RbY$_3$Zr$_2$O$_9$ (space group P2$_1$/m, No. 11) / DFT (PBEsol) / shear modulus: 64 GPa / Young's modulus: 165 GPa
ScCu$_4$Al (space group F-43m, No. 216) / DFT (r2SCAN) / shear modulus: 67 GPa / Young's modulus: 173 GPa